Calculated properties

- CaAuSi [Imm2], (121)-oriented surface: DFT (r2SCAN) surface energy 0.87 J/m²
- BaCaSiS$_4$ [Pnma]: DFT (r2SCAN) calculated band gap 3.67 eV